migration of the P atom from a deeper site toward the Si-terminated (021) surface of ZrSi2, with c < a < b, 1.6 phosphorus atoms per square nanometre, from its most favourable site no deeper than 2.58 Å to its most favourable site on the surface by BEEF-vdW on rescaled rev-vdW-DF2 geometries (remark: not checked against measurements; a whole plane shifted sideways, so it may depend on the slab's size; metastable, as a structure with a displaced host atom lies over 1 eV lower; the saddle leads to a state with a displaced host atom; not the effective barrier, as the route passes a lower minimum that would trap the atom) => saddle-point energy relative to the initial site, ZPE not included 0.39 eV
inward hopping of O atoms at the stepped (211) facet of Rh, O areal density 1.4 nm⁻², from the energetically preferred site in the top 2.15 Å to that 2.15–4.3 Å below the surface by r²SCAN+rVV10 on rescaled rev-vdW-DF2 geometries (remark: not checked against measurements; the slab may have a lower magnetic state; not the effective barrier, as the route passes a lower minimum that would trap the atom) => saddle-point energy relative to the initial site, ZPE not included 2.25 eV
outward N diffusion at the mixed Si/Ti-terminated (131) surface of C54-TiSi2, axes a < b < c, the most weakly bound atom of an adsorbed layer of 5.4 N atoms/nm² (4 per cell), with the others left on the surface, from its most stable site up to 2.15 Å deep to that on the surface by BEEF-vdW on rescaled rev-vdW-DF2 geometries (remark: not checked against measurements; metastable, as a structure with a displaced host atom lies lower; a lower route may have been missed; not the effective barrier, as the route passes a lower minimum that would trap the atom) => saddle-point energy relative to the initial site, ZPE not included 0.04 eV
near-surface S diffusion into the Si-terminated PtSi(011) slab, lattice setting b < a < c, 1.3 × 10¹⁴ S atoms/cm², initial state the most stable site at depth ≤ 2.37 Å, final state the most stable site at depth 2.37–4.73 Å by r²SCAN+rVV10 on rescaled rev-vdW-DF2 geometries (remark: not checked against measurements; a host atom moved far off its site; metastable, as a structure with a displaced host atom lies lower; the saddle leads to a state with a displaced host atom; not the effective barrier, as the route passes a lower minimum that would trap the atom) => saddle-point energy relative to the initial site, ZPE not included 0.92 eV
outward F migration at the Ni-terminated (100) surface of Ni2Si in its δ phase, axes b < a < c, weakest-bound atom of a 5.7 F atoms/nm² adlayer (3 per cell), rest left on the surface, from its most stable site within 2.15 Å below the surface to its most stable surface site by RPBE on rescaled rev-vdW-DF2 geometries (remark: not checked against measurements; the saddle leads to a state with another adatom moved; not the effective barrier, as the route passes a lower minimum that would trap the atom) => saddle-point energy relative to the initial site, ZPE not included 0.18 eV
near-surface O diffusion into the Si-terminated Mo3Si(110) slab, O areal density 1.5 nm⁻², from the energetically preferred site in the top 2.15 Å to that 2.15–4.3 Å below the surface by BEEF-vdW on rescaled rev-vdW-DF2 geometries (remark: not checked against measurements; not the effective barrier, as the route passes a lower minimum that would trap the atom) => saddle-point energy relative to the initial site, ZPE not included 0.67 eV
inward diffusive transport of C at the mixed Co–Si termination of CoSi(100), C areal density 1.3 nm⁻², from the energetically preferred site in the top 2.15 Å to that 2.15–4.3 Å below the surface by BEEF-vdW on rescaled rev-vdW-DF2 geometries (remark: not checked against measurements; not the effective barrier, as the route passes a lower minimum that would trap the atom) => saddle-point energy relative to the initial site, ZPE not included 1.66 eV